Compound, Space group, Functional, Result, experiment
Nb₆NiIr, "Pm3̄, cubic", DFT-r2SCAN, interband ε2 (3 eV) 19; interband ε2 (5 eV) 12, -
RbHgRu₂O₈, "C2/m, monoclinic", DFT-r2SCAN, energy above hull 83 meV/atom; cohesive energy 3.97 eV/atom; density 5.24 g/cm³; formation energy with spin-orbit coupling -0.920 eV/atom, -
V₆MnAl, "Amm2, orthorhombic", DFT-r2SCAN, states at the Fermi level per eV per atom of its element (V 3d) 0.95; states at the Fermi level per eV per atom of its element (Mn 3d) 0.71; states at the Fermi level per eV per atom of its element (Al 3p) 0.33, -
Pd₂RhSn, "P4/mmm, tetragonal", DFT-r2SCAN, states at the Fermi level 1.04 per eV per atom, -
La₂Ni₂Cu₃, "C2/m, monoclinic", DFT-r2SCAN, mean Bader charge (La) 1.25 e; mean Bader charge (Ni) -0.60 e; mean Bader charge (Cu) -0.44 e, -
Mg₃NiRh₂Sn₃, "P6̄2m, hexagonal", DFT-r2SCAN, resistivity times mean free path along worst axis 17.3 ×10⁻¹⁶ Ω m², -
Pd4AuTe8, R-3m, r2SCAN+rVV10, reflectance (450 nm) 56 %; reflectance (550 nm) 60 %; reflectance (633 nm) 62 %; reflectance (650 nm) 64 %, -
ErMnGe, "Pnma, orthorhombic", DFT-r2SCAN, quadrupole coupling size (Ge) 23.1 MHz; highest NQR line (Ge) 3.82 MHz, -
RbLiTl₂Cl₈, "R32, rhombohedral", r2SCAN+rVV10 shifted to the HSE06 gap, refractive index at long wavelengths 1.84; electronic permittivity 3.40; refractive index at 589 nm 1.91; birefringence at long wavelengths 0.064; birefringence at 589 nm 0.080; Abbe number 16, -
α-sodium vanadium trioxide, "C2/c, monoclinic", r2SCAN shifted to the HSE06 gap, refractive index at long wavelengths 1.88; electronic permittivity 3.55; refractive index at 589 nm 1.93; birefringence at long wavelengths 0.129; birefringence at 589 nm 0.129; Abbe number 24, "NaVO3 (β, metamunirite, Pnma): refractive index = 1.78 (at 589 nm, least principal value)"
Mn2Ge, I4/mmm, DFT-r2SCAN, mean Bader basin volume (Mn) 12.4 Å³; mean Bader basin volume (Ge) 19.5 Å³, -
Ca2Cu4AuAs3, P-4m2, DFT-r2SCAN, states at the Fermi level per eV per atom of its element (Ca 3d) 0.37; states at the Fermi level per eV per atom of its element (Cu 3d) 0.11; states at the Fermi level per eV per atom of its element (Au 5d) 0.068; states at the Fermi level per eV per atom of its element (As 4s) 0.014; states at the Fermi level per eV per atom of its element (As 4p) 0.30, -
SnSi₂Se₆, "C2/c, monoclinic", r2SCAN+rVV10, mean Bader charge (Sn) 1.26 e; mean Bader charge (Si) 2.20 e; mean Bader charge (Se) -0.94 e, -
Ba5Pd2In, I4/mcm, DFT-r2SCAN, energy of formation -0.49 eV per atom, -
SrMgNi(PO₄)₂, "P1̄, triclinic", r2SCAN+U, mean Bader charge (Sr) 1.71 e; mean Bader charge (Mg) 1.78 e; mean Bader charge (Ni) 1.39 e; mean Bader charge (P) 3.87 e; mean Bader charge (O) -1.58 e, -
CsTl₂TiBr₈, "P2/m, monoclinic", r2SCAN+rVV10, nearest neighbours (Ti–Br) 2.51 Å; nearest neighbours (Br–Br) 2.91 Å; nearest neighbours (Tl–Br) 3.21 Å; nearest neighbours (Cs–Br) 3.79 Å, -